At the PBEsol+DMFT level, a neutral Co-on-Mn antisite in tetragonal MnCo₂Ga₃ (space group P4/mmm, No. 123) (cell size N_atoms = 24) shows a largest long-lived d-shell local moment in the paramagnetic state of 2.857 μ_B and a largest instantaneous d-shell magnetic moment of 3.166 μ_B.
According to PBEsol+DMFT, B2 TiCo (space group Pm-3m) has a largest long-lived d-shell local moment in the paramagnetic state of 0.492 μ_B and a largest instantaneous d-shell magnetic moment of 1.627 μ_B.